Calculated properties

Compound & Symmetry & System & Method & Indium heat of solution [eV] & E$_{sol}$(In) at the solubility limit [eV] & Misfit volume of In [Å3] \\
\hline
iron silicide (Fe$_{2}$Si$_{3}$) & P-3m1 & In as a dilute alloying solute & PBEsol & 1.82 & 1.82 & 10.0 \\